r2SCAN+rVV10 predicts that polar orthorhombic (Pca21) Hf₀.₅Zr₀.₅O₂ (in-plane lattice fixed to the polar phase's (111) plane at -2% biaxial strain, most stable orientation of this phase, one Hf₁₆Zr₁₆O₆₄ special quasirandom structure) has an effective coordination number of Hf of 6.8, a mean bond length of Hf of 2.119 Å, an effective coordination number of Zr of 6.8, a mean bond length of Zr of 2.131 Å, an effective coordination number of O of 3.4 and a mean bond length of O of 2.123 Å.